First-principles data

Calculations on Bi3SbTe6 [R3m, rhombohedral] (+1% biaxial strain parallel to (001)) with PBE+D3(BJ) yield a unit-cell edge length c of 59.70 angstrom, a ρ of 7.538 g/cm^3, a mean nearest-neighbour (NN) spacing of 3.092 angstrom, a smallest first-neighbour distance of antimony of 3.029 angstrom, a longest Sb bond length in the first coordination shell of 3.173 angstrom and a (001) out-of-plane strain of -1.088 %.

Calculations on AlGaN2 [P3m1, trigonal] (+0.8% biaxial strain parallel to (0001)) with DFT-r2SCAN yield a (0001) out-of-plane strain of -0.400 %.